Simulation summary

With DFT-LDA, we obtain for trigonal Be₃Mn₃Se₄Te₂ (P3m1) (remark: not the ground state) a density of states within about 0.4 eV of the Fermi level of 0.553 states/eV per atom, a spin polarisation near the Fermi level of -52.57 % and a largest spin moment on one atom of 4.148 μB.